DFT results

PBEsol predicts that Pd3Bi2S2 [R-3m] has a cell parameter a of 6.051 Å and a c-axis length of 13.39 Å.